orthorhombic Al1 In2 N3 (Imm2) was studied in r2SCAN, where its heat of formation equals -0.56 eV per atom.
Ir2Si (P-3m1) was studied in r²SCAN+rVV10, where its heat of formation equals -0.38 eV per atom.
The (0001) surface of TlPa3O8 (R-3m) was studied in PBEsol, where its ionization energy equals 5.73 eV.
AgCuGaAlS4 (I-4) was studied in HSE06, where its calculated direct band gap equals 2.67 eV.
Cs2HfO3 (Pnma) was studied in r²SCAN+rVV10, where its net magnetic moment μ equals 0.00 μB/atom.
cubic La1 O12 Sr3 Ti4 (301) (Im-3) was studied in r2SCAN, where its surface energy per unit area equals 1.49 J/m².
tetragonal Ca4 Mg2 O4 Os1 (I4/mmm) was studied in r²SCAN+rVV10 (remark: the magnetic order is undecided), where its largest site-resolved magnetic moment equals 0.47 Bohr magnetons, its μ_0M_s equals 0.02 T, its modulus of the electron spin polarization P(E_F) equals 12 % and its lowest energy among non-FM spin configurations, referenced to FM equals 0.0 meV per magnetic atom.
HfTi6S14 (R-3) was studied in HSE06+D3, where its average volume per atom equals 20.2 A^3/atom.
Within r2SCAN, Al2Cr3O12 (P21/c) is found to have an average volume per atom of 13.4 A^3/atom.
Within r2SCAN, cubic Ba1 Ge1 Pt1 (P213) is found to have a calculated electronic band gap of 0.00 eV.
hexagonal Au1 C8 Ca2 Pt1 (P-6m2) was studied in r2SCAN, where its weighted surface energy γ̄ (Wulff shape) equals 0.62 J/m², its fractional area of the dominant set of symmetry-equivalent faces on the Wulff polyhedron equals 65 %, its Wulff shape flatness equals 6.34, its elongation of the equilibrium crystal shape equals 1, its sphericity Ψ of the equilibrium particle shape equals 0.57 and its energy of formation of a 5 nm nanocrystal equals -0.109 eV per atom.
orthorhombic As2 O5 Si1 (104) (Pbcm) was studied in r2SCAN, where its surface energy per unit area equals 0.12 J/m².